Calculated properties

ZnSiO3 (Ibam) (+1.5% uniaxial strain along [100], other dimensions held) was studied in HSE06@PBE, where its calculated energy band gap equals 5.40 eV.